Simulation summary

| Compound | Space group | Case | Theory | Theoretical ε(lowest unoccupied) − ε(highest occupied) [eV] | Largest single-site spin moment (m_max) [μ_B] |
|---|---|---|---|---|---|
| InAl5As6 | R3 | neutral missing As atom (VAs) (site 1 of 4), cell size N_atoms = 24 | HSE06 | 0.000 | 0.081 |